Computed values

HISS predicts that Cl5K2Ni in I4mm (on the lattice of Rb2NiCl5) has a magnetization M of 0.12 μB/atom.
DFT-HSE06 predicts that AsGaIn3P3 in Cm has a theoretical smallest valence-to-conduction band gap at the same k-point of 1.133 eV and a median of the optical transition energies of 4.730 eV.
DFT-r2SCAN predicts that CoPt3Si4Sr2 in P-4m2 has a transverse elastic wave velocity in the polycrystal of 2.422 km/s and a θ_D from elastic constants of 308.3 K.
rMS-RPBEl gives GeSi3C3Sn in P3m1 (-2% uniaxial strain along [0001]) a V/N of 14.1 Å3/atom.
HSE06+BSE gives tetragonal CHN in I4mm (at 1 GPa) a binding energy of the first direct exciton of 4.112 eV, a photon energy of the first optically allowed exciton resonance of 5.326 eV and a n(589 nm) with excitonic effects of 1.662.
MACE-MPA-0 (machine-learned potential) predicts that Ag2As6GeSn3 in P1 has a V/N of 27.5 Å3/atom.
AM05 gives BaBiO6SbSr in F-43m a V/N of 15.6 Å3/atom.
r²SCAN-L predicts that Cu7Pb in Fm-3m has a ΔE_f of 0.20 eV per atom.